We ran LAK with a full core hole on r2SCAN geometries on an O atom (neighbours Ga at 1.84 Å (which has 4 O), Ga at 1.86 Å (4 O), Zn at 1.99 Å (4 O)) in amorphous Ga-Zn oxide (Ga:Zn = 5:1) (defect-free, quenched sample 4, 1 eV broadening, energy scale calibrated to ZnO's measured peak) (remark: such values missed their lab check; a learned potential made the glass) and found that its onset of the O K-edge absorption (where the cross-section reaches 0.25 Mb) is 532.91 eV, its centroid of the O K-edge absorption (over 528 to 548 eV) is 538.71 eV, its peak energy of the O K-edge absorption (1st of 3 peaks) is 535.0 eV, its peak energy of the O K-edge absorption (2nd of 3 peaks) is 544.3 eV and its peak energy of the O K-edge absorption (3rd of 3 peaks) is 546.9 eV. We ran HSE06 on r2SCAN geometries on an In atom (bonded to 5 O at 2.05 to 2.25 Å) in a-In2O3 (defect-free, melt-quenched sample 7) (remark: such values missed their lab check, which had only other elements; a learned potential made the glass; the sign means little, as η is near 1) and found that its quadrupole coupling C_Q of ¹¹⁵In is -220 MHz.